Calculated properties

According to RPBE//rev-vdW-DF2, the reaction AlCpCl* → Al(Cp)* + Cl* on Al/Cu-terminated θ-CuAl2(101) (remark: this method puts whole depositions too far uphill) has a ΔE_rxn (species adsorbed separately) of -0.20 eV.
At the r2SCAN+rVV10//rev-vdW-DF2 level, the reaction Ta((CH3)3CN)(N(CH3)2)2(NH2)* → Ta((CH3)3CN)(N(CH3)2)2* + NH2* on N-terminated ε-TaN(10-11) (remark: this method puts whole depositions too far uphill) shows a ΔE_rxn (species adsorbed separately) of -1.17 eV.
At the r2SCAN+rVV10//rev-vdW-DF2 level, the reaction cyclo[CCCHCHCHCH]* → CHCHCHCCCH* on Si-terminated hexagonal MoSi2(10-11) (remark: not checked against measurements) shows a ΔE_rxn (species adsorbed separately) of 0.68 eV.
According to rev-vdW-DF2, the surface reaction SiHCl3* → SiHCl2* + Cl* over CoSi(100) (Co/Si termination) at an iPr-amd coverage of 1.3 per nm² (1.56 nm² cell, iPr-amd: N,N'-diisopropylacetamidinate) (remark: not checked against measurements) has a ΔE_rxn (species adsorbed separately) of -1.74 eV.
According to rev-vdW-DF2, the Ru(PF3)2* → Ru(PF3)* + PF3* step on a mixed Ru/Si-terminated CsCl-type RuSi(110) slab carrying 14.4 extra Si atoms per nm² (simulation cell of 0.97 nm² in the surface plane) (remark: this method puts whole depositions too far uphill; the surface itself rearranges; the layer rearranges into a higher form than its reference, and a lower one may exist; an adsorbed state may be short-lived) has a ΔE_rxn (species adsorbed separately) of 0.39 eV.
At the rev-vdW-DF2 level, HCHO(a) → CH2(a) + O(a) on the Rh(100) facet (remark: not checked against measurements) shows a ΔE_rxn (species adsorbed separately) of -0.02 eV.
At the RPBE//r2SCAN+rVV10 level, the reaction SiH3* → SiH2* + H* (decomposition of an adsorbed fragment; the group's H moves to a surface Si atom that is two bonds from its site) at the two atoms of one dimer (Si-SiH3 and Si-H) on otherwise bare Si(001)-(2×1) strained +3.0% in plane (2.51 nm² slab cell) (remark: not checked against measurements; a bare dimer is flat rather than buckled in some state; on this stretched face a flat dimer may be lower) shows a ΔE_rxn, product at the best site found of -0.54 eV.
At the HSE06-D3(BJ)//r2SCAN+rVV10 level, the etch step *SbH2 + *SbH → *Sb + SbH3(g) (SbH3 forming from SbH2 and a neighbouring SbH; once the site has reacted with 3 HBr) on bare GaSb(110) (1.58 nm² cell) (remark: not checked against measurements; other bonds change too; the initial surface may have a lower form) shows an energy of reaction to form the isolated products of 2.31 eV, a reaction energy (to the separated products, at the best site found) of 1.21 eV and a reaction energy with the products still on the surface, before desorption of 1.23 eV.
According to RPBE//r2SCAN+rVV10, the etch step F2(g) → 2 F (each on 2 Zr), with the surface's Zr-O and O-O formed, and Zr-O parted (F2 breaking its F-F bond) on clean (001)-oriented slab of monoclinic ZrO2 (lateral cell area of 1.07 nm²) (remark: not checked against measurements; other bonds change too; the surface is metastable, as it has a lower form) has a reaction energy ΔEr from the isolated reactants to the product of -4.81 eV.
At the optB88-vdW//rev-vdW-DF2 level, SiHCl3(ads) → SiHCl2(ads) + Cl(ads) on WSi2(112) (tetragonal, Si termination, O precoverage 12.9 nm⁻²) (simulation cell of 1.24 nm² in the surface plane) (remark: not checked against measurements; the surface itself rearranges; may include a further rebuilding of the surface) shows a ΔE_rxn (species adsorbed separately) of -0.61 eV.
According to HSE06-D3(BJ)//r2SCAN+rVV10, the reaction O-H* + O-Zr(C5H5)(NMe2)2* → (O)2Zr(C5H5)(NMe2)* + HNMe2 (later ligand exchange; following O-H* + ZrCp(NMe2)3 → O-Zr(C5H5)(NMe2)2* + HNMe2; the grafted Zr is bonded to one O of the surface; one surface proton has also moved) on a-Ta2O5 with 4.7 OH/nm² (1.27 nm² slab cell) (remark: not checked against measurements; one patch of a glass that a learned potential made; the starting surface has a lower form) has a reaction energy ΔEr to the isolated products of -0.13 eV, a reaction energy to the separated products at the best site found of -0.43 eV, a reaction energy ΔE before by-product desorption, products adsorbed of -1.00 eV and a desorption energy of the volatile product of 0.87 eV.
At the RPBE//rev-vdW-DF2 level, CH4(ads) → CH3(ads) + H(ads) over CH3-precovered (8.6 per nm²) Al/Sc-terminated Al3Sc(111) (simulation cell of 1.16 nm² in the surface plane) (remark: not checked against measurements) shows a ΔE_rxn (species adsorbed separately) of 1.38 eV.
According to r2SCAN on r2SCAN+rVV10 geometries, the reaction Si-C + CH3OH → Si-OCH3 + H-C of one molecule with one Si-C bond in hydrogenated amorphous silicon carbide (a-SiC:H, 42 at.% H, Si40C44H60 cell) (1.91 Å Si–C bond, the one site taken for a low TS, attacked Si neighbours 1 H and 3 C, leaving C neighbours 1 H and 3 Si, 101°, 103° and 131° to the bond) (remark: the same calculation in r2SCAN+rVV10 missed its lab check on reaction energies; the glass is a bond-switching model) has a product-state energy with the free molecule plus empty glass as the zero of energy (negative = more stable) of -0.95 eV.
At the r2SCAN+rVV10 level, the reaction Si-O + NH3 → Si-NH2 + H-O of one molecule with one Si-O bond in non-crystalline HfSiO4 (site selected as typical, Si–O distance 1.62 Å, first shell of 4 O for the attacked Si and 2 Si for the leaving O, Si–O–Si = 138°) (remark: this method missed its lab check on reaction energies; a learned potential made the glass; other bonds change too; the search is unsure in glasses with a metal) shows a product-state energy with the free molecule plus empty glass as the zero of energy (negative = more stable) of 0.62 eV.
According to rev-vdW-DF2, the SiH3Cl* → SiH3* + Cl* step on Si-terminated CoSi2(111) at a CH2CHCH2 precoverage of 6.3 nm⁻² (simulation cell of 1.12 nm² in the surface plane) (remark: not checked against measurements; the surface itself rearranges; the layer rearranges into a higher form than its reference, and a lower one may exist; the search may have missed a lower arrangement of the layer) has a ΔE_rxn (species adsorbed separately) of 0.51 eV.
At the rev-vdW-DF2 level, the reaction Hf(CH3)Cp2* → Hf(CH3)(Cp)* + (Cp)* on Hf/N-terminated HfN(100) (remark: this method puts whole depositions too far uphill) shows a ΔE_rxn (species adsorbed separately) of -0.70 eV.